[a learned potential] rhombohedral KN2NaO6 [R3m, #160], pair: K Na: height of the lowest other order in the smallest cells, or in any if it lies clearly below the crystal, by a learned potential, in cells that it relaxed and DFT didn't = 0.0 meV per atom